Computed values

TASK run on an N vacancy near the interface of Al2O3 on GaN(0001), 6.2 Å into the GaN from interface 2, the N face, (000-1), of GaN against Al2O3 (remark: one site in one model; shallow levels aren't counted) finished: stable charge with the Fermi level at the VBM of GaN = 1 e, stable charge with the Fermi level at the CBM of GaN = -1 e